Simulation summary

compound & space group & method & result \\
\hline
Li$_{2}$MoTe$_{3}$ & No. 36 & r²SCAN & energy of formation -0.69 eV per atom \\
CsMnSe$_{2}$ & No. 119 & r²SCAN & density 4.69 g/cm³; energy above competing phases 157 meV/atom; cohesive energy 3.22 eV/atom; states at Fermi level 0.52 per eV per atom \\
Ni$_{3}$Ga$_{2}$Ge & No. 71 & r²SCAN & energy of formation -0.37 eV per atom \\
Ti$_{2}$Se & No. 62 & r²SCAN & density 5.96 g/cm³; energy above competing phases 6 meV/atom; cohesive energy 4.89 eV/atom; states at Fermi level 0.70 per eV per atom \\